* 4H-carborundum (P63mc, no. 186), silicon vacancy defect next to a phosphorus-for-silicon substitution, 4H polytype, Si(h) and Si(k) sites, q = 0, S = 3/2, symmetry ~Cs: DD-PBE0 on HSE06 geometries total net spin on carbon atoms 2.83 electrons, total net spin on phosphorus atoms 0.01 electrons, total net spin on silicon atoms 0.16 electrons
* low quartz (silicon(IV) oxide), germanium-for-silicon substitution next to a carbon-for-oxygen substitution, q = -1, S = 1/2, approximately C1 symmetry: r2SCAN on HSE06 geometries total net spin on carbon atoms 0.82 electrons, total net spin on germanium atoms 0.03 electrons, total net spin on oxygen atoms 0.12 electrons, total net spin on silicon atoms 0.04 electrons